First-principles data

| formula | symmetry | functional | lattice thermal conductivity along a at 300 K by the Boltzmann equation in r2SCAN [W/(m K)] | lattice thermal conductivity along b at 300 K by the Boltzmann equation in r2SCAN [W/(m K)] | lattice thermal conductivity along c at 300 K by the Boltzmann equation in r2SCAN [W/(m K)] | free path beyond which half of the heat is carried at 300 K by the Boltzmann equation in r2SCAN [nm] | mean lattice thermal conductivity with one isotope of each element at 300 K by the Boltzmann equation in r2SCAN [W/(m K)] | share of the heat-carrying phonons' scattering that is by four-phonon collisions at 300 K by the Boltzmann equation in r2SCAN [%] |
|---|---|---|---|---|---|---|---|---|
| CsTe4 | P21/c | r2SCAN meta-GGA | 0.31 | 0.36 | 0.28 | 9.9 | 0.32 | 10.4 |